According to DFT-PBEsol, tetragonal Sc2GeTe (space group I-42d, no. 122) has a hole conductivity effective mass (directional harmonic mean) of 0.703 m0. At the LDA (VWN) level, tetragonal Sr2Y2O5 (space group P4/mmm, no. 123) (remark: doubtful) shows a hole conductivity effective mass (directional harmonic mean) of 1.222 m0. At the DFT-r2SCAN level, rhombohedral InAl3AsSb3 (space group R3m, no. 160) shows a hole conductivity effective mass (directional harmonic mean) of 0.167 m0. According to DFT-PBEsol, monoclinic K2PdHg2Cl8 (space group C2/m, no. 12) has a hole conductivity effective mass (directional harmonic mean) of 2.483 m0. At the TASK level, monoclinic ZrPt2S6 (space group C2/m, no. 12) shows a hole conductivity effective mass (directional harmonic mean) of 1.788 m0. According to LDA (VWN), monoclinic Sb2O3 (space group P21/m, no. 11) (pressure: 8 GPa) (remark: doubtful) has a hole conductivity effective mass (directional harmonic mean) of 0.818 m0. At the DFT-PBEsol level, tetragonal Li2CN2 (space group I4/mmm, no. 139) (biaxial ε∥ = +1%, (001) plane) shows a hole conductivity effective mass (directional harmonic mean) of 1.114 m0, a strain energy Es of 0.385 meV per atom and an avg. in-plane stress (+ = tension) of 0.642 GPa. According to HSE06+D3(BJ), monoclinic C5H5Cl3Ti (space group P21/m, no. 11) (pressure: 1 GPa) (remark: doubtful) has a hole conductivity effective mass (directional harmonic mean) of 3.399 m0.